{"formula": "rutile HfO2", "xc": "DFT (PBEsol)", "energy relative to the Pbca structure [meV/atom]": 45.11}